Computed values

Calculations on a surface N atom (bonded to 2 H and Si, and to Al of the adsorbate; donating an H bond to N; 0.1 Å below the adsorbate-free surface's top heavy atom) beside intact adsorbed AlMe2Cl on Si(100)-(2×1), with one NH2 and one H on each dimer, and every NH2 on the same side of the row (coverage 0.85 per nm²) with r2SCAN+rVV10 yield a d_min(N–H) of 1.02 angstrom, a maximum bond distance r_max(N–H) of 1.03 angstrom, a bonded N–Si distance of 1.84 angstrom, a distance from surface N to the bonded Al atom of the adsorbate of 2.01 angstrom and a d(H···N) of the donated H-bond of 2.19 angstrom.
Calculations on a surface N atom (bonded to 2 H and Si, and to Al of the adsorbate; donating an H bond to N; level with the adsorbate-free surface's top heavy atom) beside intact adsorbed AlEt3 on β-Si3N4 (0001) with surface densities of 6.0 nm⁻² for NH2 and 6.0 nm⁻² for NH (surface coverage 0.67 nm⁻²) with r2SCAN+rVV10 yield a d_min(N–H) of 1.02 angstrom, a maximum bond distance r_max(N–H) of 1.03 angstrom, a bonded N–Si distance of 1.78 angstrom, a distance from surface N to the bonded Al atom of the adsorbate of 2.03 angstrom and a d(H···N) of the donated H-bond of 1.98 angstrom.
Calculations on a surface N atom (bonded to 2 H and Al, and to Al of the adsorbate; accepting an H bond from N, donating 2 H bonds to N; 0.1 Å above the adsorbate-free surface's top heavy atom) beside intact adsorbed AlMe3 on AlN(0001) with 75% NH2 and 25% NH3 on the top-layer Al sites (surface coverage 1.00 nm⁻²) with r2SCAN+rVV10 (remark: the slab has an unscreened polarization field) yield a d_min(N–H) of 1.03 angstrom, a maximum bond distance r_max(N–H) of 1.04 angstrom, a bonded N–Al distance of 1.95 angstrom, a distance from surface N to the bonded Al atom of the adsorbate of 2.09 angstrom, a r(H···A) as hydrogen-bond acceptor from N–H of 2.23 angstrom and a closest H···N contact among donated hydrogen bonds of 1.88 angstrom.
Calculations on an N atom (bonded to 2 H and C, and to Hf of the surface; donating an H bond to O) of intact adsorbed aniline on hydroxyl-covered monoclinic HfO2(-111) with OH densities of 2.3 nm⁻² (terminal) and 2.3 nm⁻² (bridging) (surface coverage 0.76 nm⁻²) with r2SCAN+rVV10 yield a d_min(N–H) of 1.02 angstrom, a maximum bond distance r_max(N–H) of 1.03 angstrom, a bonded N–C distance of 1.42 angstrom, an adsorbate–surface N–Hf bond length of 2.41 angstrom, a d(H···O) of the donated H-bond of 1.93 angstrom and a vertical offset Δz from the highest non-H atom of the pre-adsorption surface of 0.5 angstrom.
With r2SCAN+rVV10, we obtain for an N atom (bonded to 2 H and N) of intact adsorbed N2H4 on clean NiSi(010) (Pnma setting, b the shortest axis) (surface coverage 0.89 nm⁻²) (remark: the thin slab distorts; the surface is metastable, as it has a lower form; at best metastable, as a reacted form is lower) a d_min(N–H) of 1.02 angstrom, a maximum bond distance r_max(N–H) of 1.03 angstrom, a bond distance R(N–N) of 1.46 angstrom and a vertical offset Δz from the highest non-H atom of the pre-adsorption surface of 2.5 angstrom.
Calculations on a surface N atom (bonded to 2 H, and to C of the adsorbate; accepting an H bond from O; 0.3 Å below the adsorbate-free surface's top heavy atom) beside reacted MeCHO (turned into C2H6NO (with NH2 from the slab, on Si)) on amorphous Si2N2O with 1.7 NH2, 3.4 OH and 3.4 NH per nm² (surface coverage 0.85 nm⁻²) with r2SCAN+rVV10 (remark: one small patch, and a learned potential made the glass; the surface is metastable, as it has a lower form; other products may be lower) yield a d_min(N–H) of 1.01 angstrom, a maximum bond distance r_max(N–H) of 1.02 angstrom, a distance from surface N to the bonded C atom of the adsorbate of 1.45 angstrom and a r(H···A) as hydrogen-bond acceptor from O–H of 1.74 angstrom.
With r2SCAN+rVV10, we obtain for an N atom (in a molecule with no bond to the surface; bonded to 2 H and C; accepting an H bond from O, donating an H bond to O) of intact adsorbed (3-aminopropyl)triethoxysilane on α-cristobalite SiO2(101) with 4.9 single silanols per nm² (coverage 0.61 per nm²) a d_min(N–H) of 1.01 angstrom, a maximum bond distance r_max(N–H) of 1.02 angstrom, a bonded N–C distance of 1.47 angstrom, a r(H···A) as hydrogen-bond acceptor from O–H of 1.54 angstrom, a d(H···O) of the donated H-bond of 2.29 angstrom and a vertical offset Δz from the highest non-H atom of the pre-adsorption surface of 1.3 angstrom.
With r2SCAN+rVV10, we obtain for an N atom (bonded to 2 H and N) of gaseous tert-butylhydrazine (tBuNHNH2) (isolated, in vacuum) a d_min(N–H) of 1.01 angstrom, a maximum bond distance r_max(N–H) of 1.02 angstrom and a bond distance R(N–N) of 1.43 angstrom.